1. (101) face of alpha-cristobalite SiO2 carrying 4.9 hydroxyls per square nanometre as single silanols, C atom (in C3H9NSi; bonded to 3 H and N; one of 2 alike) of the adsorbed product of the step O-SiMe2(NMe2)* + H → O-SiMe(NMe2)* + CH4 (earlier: SiMe2(NMe2)2 binds at O-H and loses NMe2 as HNMe2), coverage 0.61 per nm²: r²SCAN ΔSCF on r²SCAN+rVV10 geometries (remark: not checked against measurements; the product may have lower forms) change in C 1s binding energy from that of C bonded to one N and 3 H in bis(dimethylamino)dimethylsilane vapour 0.17 eV
2. clean monoclinic HfO2(001) surface, C atom (in C4H10AlO; bonded to 3 H and C; one of 2 alike) of reacted AlMe2(OiPr) (split into C4H10AlO (on Hf and O) and CH3 (on Hf)), coverage 0.95 per nm²: PBEsol ΔSCF on r²SCAN+rVV10 geometries (remark: not checked against measurements; the surface is metastable, as it has a lower form; other products may be lower) C 1s BE shift from gas-phase Al(CH3)2(OiPr) (reference atom: C bonded to 3 H and C) -0.03 eV
3. hydroxylated α-Al2O3(0001), with 15.3 bridging OH per nm², C atom (in C4H10AlO4; bonded to 2 O and 2 C) of the adsorbed product of the step O-AlMe(OiPr)* + O3 → O-AlMe(OCMe2-OOOH)* (earlier: AlMe2(OiPr) monomer binds at O-H and loses Me as CH4), coverage 0.73 per nm²: HSE06 ΔSCF on r²SCAN+rVV10 geometries (remark: not checked against measurements; the product may have lower forms) E_B(C 1s) − E_B(C 1s of C bonded to H, O and 2 C in gaseous AlMe2(OiPr)) 0.09 eV